gas-phase dissociation MoCp2H2⁺ → MoCpH2 + Cp⁺ by ωB97M-V//ωB97X-D3(BJ) (remark: not checked against measurements) → dissociation energy (T = 0 K) 7.06 eV
gas-phase dissociation GaCl3(NHMe2)⁺ (in loosely held pieces) → GaCl2(NHMe2)⁺ + Cl by ωB97M-V//ωB97X-D3(BJ) (remark: not checked against measurements) → dissociation energy (T = 0 K) 1.54 eV
the gas-phase dissociation Si(CF3)2⁺ (rearranged) → Si(CF3)⁺ (rearranged) + CF3 by ωB97M-V//ωB97X-D3(BJ) (remark: not checked against measurements) → dissociation energy (T = 0 K) 1.58 eV
gas-phase dissociation Ta(NtBu)H⁺ → TaH + NtBu⁺ (rearranged) by ωB97M-V//ωB97X-D3(BJ) (remark: not checked against measurements; unsure, as CCSD(T) disagrees; a ground state's spin is unsure) → dissociation energy (T = 0 K) 5.09 eV